Calculated properties

At the HSE06 hybrid DFT level, Ca<sub>4</sub>MnSe<sub>5</sub> [I-4, No. 82] shows a calculated least direct gap of 3.50 eV and a calculated band gap with spin-orbit coupling of 3.38 eV.
According to r2SCAN meta-GGA, LiCuAl<sub>2</sub>S<sub>4</sub> [I-4, No. 82] has a volume of 18.9 Å³ per atom.
According to r2SCAN meta-GGA, Ba<sub>2</sub>GdO<sub>4</sub> [I4/mmm, No. 139] has a shear modulus of 43 GPa and a Young's modulus of 110 GPa.
According to r2SCAN meta-GGA, Nb<sub>2</sub>Fe<sub>3</sub>Al [P6<sub>3</sub>/mmc, No. 194] has a volume of 13.8 Å³ per atom.